Crystal; Space group; System; Method; Remark; Direct multiphonon electron capture cross-section at room temperature, charge state 0 [cm²]
3C-SiC; F-43m; H(i), total magnetization (μB): 1 for q = 0, 0 for q = -1, metastable minimum for q = 0; DD-r²SCAN + one-dimensional multiphonon theory with HSE06 coupling; "one charge is never the lowest (negative U); such values missed their lab check badly, and real capture can be far faster"; 4.5e-17